Simulation summary

crystal	space group	system	method	result
C2H5N7O4	P21/c	at 1 GPa	DD-PBE0	calculated smallest direct gap 4.584 eV
IrMn2	Fd-3m, no. 227	-	optB88-vdW	density of states within about 0.2 eV of the Fermi level 1.341 states/eV per atom; spin polarisation near the Fermi level 40.73 %; largest spin moment on one atom 0.841 μB